Within r2SCAN + T-matrix and Boltzmann transport, a Mo(C) center in 4H-silicon carbide (4H polytype, hexagonal C site, charge state +2, Mo relaxed off-center, resembling a vacancy-interstitial pair, free-carrier scattering neglected, defect concentration 1×10²⁰ cm⁻³, directionally averaged) (remark: this method missed its lab check on dopants that give free carriers; the defect's scattering is probably a little low) is found to have a lattice thermal conductivity κL at 200 K of 185 W/m-K, a lattice thermal conductivity κL at 400 K of 94.0 W/m-K and a lattice thermal conductivity κL at 600 K of 69.1 W/m-K.